crystal; case; functional; remark; result
low-density a-InGaZnO4 (ρ = 4.75 g/cm³); "O atom (bonded to 2 In and 1 Ga; 3.09 Å from the defect) at an O vacancy (charge 0; the missing O was bonded to 3 In; nearest metals In at 1.7 Å, In at 1.9 Å, In at 2.0 Å, Zn at 3.1 Å and Zn at 3.4 Å)"; HSE06 on r2SCAN geometries; "such values missed their lab check; a learned potential made the glass"; nuclear quadrupole coupling constant C_Q of ¹⁷O 3.31 MHz
amorphous indium-gallium oxide (1:5 In:Ga); "O atom (bonded to 2 Ga; to 1 In and 2 Ga without the defect; 1.52 Å from the defect) at interstitial H (charge -1; as a hydroxyl; nearest metals Ga at 2.5 Å, Ga at 2.5 Å, Ga at 2.7 Å, Ga at 3.0 Å and Ga at 3.1 Å)"; LAK on r2SCAN geometries; "such values missed their lab check; a learned potential made the glass; metals trap two of the electrons, and in HSE06 such forms are almost never as stable as charge +1; includes a lasting rearrangement of the glass"; nuclear quadrupole coupling constant C_Q of ¹⁷O 3.90 MHz
amorphous gallium-zinc oxide (2:1 Ga:Zn); O atom (bonded to 1 Ga and 3 Zn at 1.90 to 2.08 Å), pristine, quenched model 2; r²SCAN; "such values missed their lab check; a learned potential made the glass; the sign means little, as η is near 1"; "nuclear quadrupole coupling constant C_Q of ¹⁷O -2.57 MHz; EFG asymmetry parameter η 0.97"
amorphous In-Ga-Zn oxide (In:Ga:Zn = 2:2:1); O atom (bonded to 2 In, 1 Ga and 1 Zn at 1.92 to 2.35 Å), defect-free, quenched sample 3; r2SCAN with semicore states; "such values missed their lab check; a learned potential made the glass"; nuclear quadrupole coupling constant C_Q of ¹⁷O -2.90 MHz
non-crystalline In–Ga–Zn oxide with [In]:[Ga]:[Zn] = 4:2:3; "O atom (bonded to 2 In and 1 Zn; 3.24 Å from the defect) at interstitial H (charge -1; as H on metal; nearest metals Zn at 1.6 Å, Zn at 2.0 Å, Ga at 2.5 Å, In at 3.2 Å and In at 3.2 Å)"; LAK on r2SCAN geometries; "such values missed their lab check; a learned potential made the glass; usually not the lowest form at this charge"; nuclear quadrupole coupling constant C_Q of ¹⁷O 5.26 MHz
Ga2O3 in the amorphous state; "O atom (bonded to 3 Ga; 2.83 Å from the defect) at an O vacancy (charge 0; the missing O was bonded to 3 Ga; nearest metals Ga at 1.3 Å, Ga at 1.7 Å, Ga at 3.0 Å, Ga at 3.2 Å and Ga at 3.3 Å)"; r²SCAN; "such values missed their lab check; a learned potential made the glass; includes a lasting rearrangement of the glass; the sign means little, as η is near 1"; "nuclear quadrupole coupling constant C_Q of ¹⁷O -4.53 MHz; EFG asymmetry parameter η 0.92"
amorphous In-Ga oxide (In:Ga = 1:2); "O atom (bonded to 2 In and 2 Ga; 3.89 Å from the defect) at interstitial H (charge -1; as H on metal; nearest metals In at 1.8 Å, Ga at 1.9 Å, Ga at 3.2 Å, In at 3.3 Å and Ga at 3.7 Å)"; LAK on r2SCAN geometries; "such values missed their lab check; a learned potential made the glass; usually not the lowest form at this charge"; nuclear quadrupole coupling constant C_Q of ¹⁷O -2.66 MHz
non-crystalline In–Ga–Zn oxide with [In]:[Ga]:[Zn] = 3:1:2; "O atom (bonded to 1 In, 1 Ga and 2 Zn; 2.89 Å from the defect) at an O vacancy holding one H (charge +1; as H on metal; the missing O was bonded to 2 In, 1 Ga and 1 Zn; nearest metals Zn at 2.0 Å, In at 2.1 Å, Ga at 2.3 Å, In at 2.5 Å and Zn at 3.2 Å)"; HSE06 on r2SCAN geometries; "such values missed their lab check; a learned potential made the glass"; nuclear quadrupole coupling constant C_Q of ¹⁷O -2.17 MHz
non-crystalline In–Ga–Zn oxide with [In]:[Ga]:[Zn] = 5:1:6; "O atom (bonded to 1 In and 3 Zn; 3.71 Å from the defect) at interstitial H (charge +1; as a hydroxyl; nearest metals In at 2.5 Å, In at 2.7 Å, In at 2.7 Å, Zn at 2.8 Å and Zn at 3.0 Å)"; HSE06 on r2SCAN geometries; "such values missed their lab check; a learned potential made the glass"; nuclear quadrupole coupling constant C_Q of ¹⁷O -1.81 MHz
non-crystalline In–Ga–Zn oxide with [In]:[Ga]:[Zn] = 1:2:1; O atom (bonded to 1 In and 2 Ga at 1.82 to 2.26 Å), pristine, quenched model 1; r²SCAN; "such values missed their lab check; a learned potential made the glass"; "nuclear quadrupole coupling constant C_Q of ¹⁷O 5.61 MHz; EFG asymmetry parameter η 0.46"
amorphous In-Zn oxide (In:Zn = 1:3); O atom (bonded to 2 In and 2 Zn at 2.01 to 2.15 Å), defect-free, quenched sample 4; r2SCAN with semicore states; "such values missed their lab check; a learned potential made the glass"; nuclear quadrupole coupling constant C_Q of ¹⁷O -1.53 MHz
amorphous In-Ga-Zn oxide (In:Ga:Zn = 4:1:1); "O atom (bonded to 3 In and 1 Zn; 2.56 Å from the defect) at an O vacancy holding one H (charge -1; as H on metal; the missing O was bonded to 3 In and 1 Ga; nearest metals In at 1.6 Å, In at 1.7 Å, In at 2.5 Å, In at 3.3 Å and In at 3.4 Å)"; r²SCAN; "such values missed their lab check; a learned potential made the glass; it may ionize in a larger cell; metals trap two of the electrons, and in HSE06 such forms are almost never as stable as charge +1"; "nuclear quadrupole coupling constant C_Q of ¹⁷O -4.21 MHz; EFG asymmetry parameter η 0.48"
non-crystalline In–Ga–Zn oxide with [In]:[Ga]:[Zn] = 3:2:1; O atom (bonded to 4 In at 2.10 to 2.26 Å), pristine, quenched model 2; r2SCAN with semicore states; "such values missed their lab check; a learned potential made the glass"; nuclear quadrupole coupling constant C_Q of ¹⁷O 2.67 MHz
non-crystalline In–Ga–Zn oxide with [In]:[Ga]:[Zn] = 2:3:1; "O atom (bonded to 3 In; 3.28 Å from the defect) at an O vacancy holding one H (charge +1; as H on metal; the missing O was bonded to 1 In and 2 Ga; nearest metals Ga at 1.7 Å, In at 2.0 Å, Ga at 2.8 Å, Ga at 2.9 Å and Ga at 3.3 Å)"; r²SCAN; "such values missed their lab check; a learned potential made the glass"; "nuclear quadrupole coupling constant C_Q of ¹⁷O 3.01 MHz; EFG asymmetry parameter η 0.50"
amorphous Ga-Zn oxide (Ga:Zn = 1:2); "O atom (neighbours Ga at 1.86 Å (which has 4 O), Ga at 1.91 Å (4 O), Zn at 2.05 Å (4 O), Zn at 2.05 Å (4 O); 3.43 Å from the defect) at an O vacancy (charge +2; the missing O was bonded to 1 Ga and 2 Zn; nearest metals Zn at 2.5 Å, Zn at 2.5 Å, Ga at 2.9 Å, Ga at 3.1 Å and Ga at 3.4 Å)"; r²SCAN; "such values missed their lab check; a learned potential made the glass; includes a lasting rearrangement of the glass"; "nuclear quadrupole coupling constant C_Q of ¹⁷O -2.57 MHz; EFG asymmetry parameter η 0.36"
non-crystalline In–Ga–Zn oxide with [In]:[Ga]:[Zn] = 1:3:6; "O atom (bonded to 2 Ga and 1 Zn; 2.93 Å from the defect) at an O vacancy holding one H (charge +1; as H on metal; the missing O was bonded to 1 Ga and 3 Zn; nearest metals Ga at 1.7 Å, Zn at 2.1 Å, Zn at 2.4 Å, Zn at 2.8 Å and Zn at 3.3 Å)"; r²SCAN; "such values missed their lab check; a learned potential made the glass"; "nuclear quadrupole coupling constant C_Q of ¹⁷O 5.69 MHz; EFG asymmetry parameter η 0.47"
amorphous indium-zinc oxide (5:1 In:Zn); "O atom (bonded to 4 In; 3.97 Å from the defect) (the lower in coupling of 2 such) at an O vacancy (charge +2; the missing O was bonded to 4 In; nearest metals In at 2.1 Å, In at 2.2 Å, In at 2.3 Å, In at 2.3 Å and In at 3.4 Å)"; LAK on r2SCAN geometries; "such values missed their lab check; a learned potential made the glass; includes a lasting rearrangement of the glass"; nuclear quadrupole coupling constant C_Q of ¹⁷O -0.99 MHz
amorphous indium-gallium oxide (1:1 In:Ga); O atom (bonded to 3 In and 1 Ga at 1.85 to 2.55 Å), pristine, quenched model 1; LAK on r2SCAN geometries; "such values missed their lab check; a learned potential made the glass"; nuclear quadrupole coupling constant C_Q of ¹⁷O 2.42 MHz
amorphous indium-gallium oxide (3:1 In:Ga); O atom (bonded to 1 In and 2 Ga at 1.86 to 2.14 Å), pristine, quenched model 1; r²SCAN; "such values missed their lab check; a learned potential made the glass"; "nuclear quadrupole coupling constant C_Q of ¹⁷O 4.52 MHz; EFG asymmetry parameter η 0.35"
non-crystalline In–Ga–Zn oxide with [In]:[Ga]:[Zn] = 1:1:4; "O atom (bonded to 1 Ga and 3 Zn; to 1 Ga and 2 Zn without the defect; 2.76 Å from the defect) at an O vacancy holding two H (charge +2; as one H on metal and a hydroxyl; the missing O was bonded to 2 Ga and 1 Zn; nearest metals Ga at 1.8 Å, Zn at 1.9 Å, Ga at 2.0 Å, Ga at 3.2 Å and Ga at 3.4 Å)"; r²SCAN; "such values missed their lab check; a learned potential made the glass"; "nuclear quadrupole coupling constant C_Q of ¹⁷O -3.48 MHz; EFG asymmetry parameter η 0.60"
non-crystalline In–Ga–Zn oxide with [In]:[Ga]:[Zn] = 5:1:3; "O atom (bonded to 4 In; 3.73 Å from the defect) at an O vacancy holding two H (charge +2; as one H on metal and a hydroxyl; the missing O was bonded to 3 In and 1 Zn; nearest metals In at 2.0 Å, In at 2.5 Å, In at 2.6 Å, Zn at 2.6 Å and In at 3.6 Å)"; HSE06 on r2SCAN geometries; "such values missed their lab check; a learned potential made the glass"; nuclear quadrupole coupling constant C_Q of ¹⁷O 2.52 MHz
non-crystalline In–Ga–Zn oxide with [In]:[Ga]:[Zn] = 1:4:1; "O atom (bonded to 1 In, 2 Ga and 1 Zn; 3.21 Å from the defect) at interstitial H (charge -1; as H on metal; nearest metals Zn at 1.6 Å, Ga at 1.8 Å, Ga at 2.7 Å, Ga at 3.4 Å and Ga at 3.4 Å)"; LAK on r2SCAN geometries; "such values missed their lab check; a learned potential made the glass; usually not the lowest form at this charge"; nuclear quadrupole coupling constant C_Q of ¹⁷O 2.66 MHz
non-crystalline In–Ga–Zn oxide with [In]:[Ga]:[Zn] = 1:1:2; "O atom (bonded to 2 In and 2 Zn; 2.74 Å from the defect) at an O vacancy (charge +2; the missing O was bonded to 2 Ga and 1 Zn; nearest metals Ga at 1.7 Å, Zn at 1.9 Å, Ga at 1.9 Å, Zn at 3.3 Å and In at 3.3 Å)"; LAK on r2SCAN geometries; "such values missed their lab check; a learned potential made the glass; the structure isn't a minimum in HSE06; includes a lasting rearrangement of the glass"; nuclear quadrupole coupling constant C_Q of ¹⁷O -1.56 MHz
non-crystalline In–Ga–Zn oxide with [In]:[Ga]:[Zn] = 1:3:2; O atom (bonded to 1 In, 1 Ga and 2 Zn at 1.86 to 2.32 Å), pristine, quenched model 7; r²SCAN; "such values missed their lab check; a learned potential made the glass"; "nuclear quadrupole coupling constant C_Q of ¹⁷O -2.19 MHz; EFG asymmetry parameter η 0.84"
non-crystalline In–Ga–Zn oxide with [In]:[Ga]:[Zn] = 2:1:1; "O atom (bonded to 3 In and 1 Ga; 2.87 Å from the defect) at an O vacancy holding one H (charge +1; as H on metal; the missing O was bonded to 1 In, 1 Ga and 1 Zn; nearest metals Ga at 1.8 Å, In at 2.3 Å, Zn at 2.6 Å, Ga at 3.3 Å and Zn at 3.5 Å)"; r²SCAN; "such values missed their lab check; a learned potential made the glass"; "nuclear quadrupole coupling constant C_Q of ¹⁷O 1.90 MHz; EFG asymmetry parameter η 0.58"
amorphous indium-zinc oxide (2:1 In:Zn); O atom (bonded to 2 In and 2 Zn at 1.97 to 2.30 Å), pristine, quenched model 1; r²SCAN; "such values missed their lab check; a learned potential made the glass"; "nuclear quadrupole coupling constant C_Q of ¹⁷O 3.43 MHz; EFG asymmetry parameter η 0.32"
non-crystalline In–Ga–Zn oxide with [In]:[Ga]:[Zn] = 10:1:1; O atom (bonded to 4 In at 2.15 to 2.20 Å), pristine, quenched model 4; r2SCAN with semicore states; "such values missed their lab check; a learned potential made the glass"; nuclear quadrupole coupling constant C_Q of ¹⁷O 1.48 MHz